Computed values

GeSiO4 (space group #65), (100) slab, 12.3-Å-thick slab by rSCAN (remark: doubtful: it includes the strain energy of another functional's geometry) => surface energy 1.4 J/m²
AlGaNiPd (space group #99), (110) slab, 8.3-Å-thick slab by PBEsol => surface energy 1.4 J/m²
orthorhombic zinc chloride, (100) slab, 9.6-Å-thick slab by PET-MAD-S 1.6 (machine-learned potential) => surface energy 0.3 J/m²
TaNb3N4 (space group P-6m2), (11-20) surface, 7.4 Å film by r2SCAN (remark: doubtful: it includes the strain energy of another functional's geometry) => surface energy 2.7 J/m²
SnZnLi3 (space group #160), (11-20) slab, 4.6-Å-thick slab by SevenNet-0 (machine-learned potential) => surface energy 0.6 J/m²
stage-1 LiC6, (10-10) slab, 7.5-Å-thick slab by PET-OMat-S (machine-learned potential) => surface energy 3.8 J/m²
arsenopyrite-type FeSbS, (010) slab, 11.7-Å-thick slab by PET-OMAD-S (machine-learned potential) => surface energy 1.0 J/m²
Cu4NaSb2 (space group #166), (11-20) slab, 6.4-Å-thick slab by PET-MAD-S 1.6 (machine-learned potential) => surface energy 0.7 J/m²